Simulation summary

Cd2Mg4Se3S3 [P1] was studied in PET-OMAD-S (machine-learned potential), where its Voigt–Reuss–Hill shear modulus equals 14.91 GPa, its isotropic Young's modulus in the Voigt–Reuss–Hill (VRH) scheme equals 40.82 GPa, its Poisson's ratio νH in the Hill approximation equals 0.369, its polycrystalline longitudinal sound velocity equals 4.438 km/s, its transverse acoustic velocity vT in polycrystalline form equals 2.024 km/s and its elastic-constant Debye temperature TD equals 232.6 K.
Ru4CoAl3 [P4/mmm] was studied in MACE-MPA-0 (machine-learned potential) (remark: not the ground state), where its Voigt–Reuss–Hill shear modulus equals 117.3 GPa, its isotropic Young's modulus in the Voigt–Reuss–Hill (VRH) scheme equals 297.5 GPa, its max. Γ phonon freq. (computed cell) equals 295.8 cm-1, its Poisson's ratio νH in the Hill approximation equals 0.268, its polycrystalline longitudinal sound velocity equals 6.612 km/s and its transverse acoustic velocity vT in polycrystalline form equals 3.722 km/s.